Calculated properties

- CdHfB₂O₆ (R-3, rhombohedral), neutral oxygen vacancy, O-rich: r²SCAN defect formation energy 6.35 eV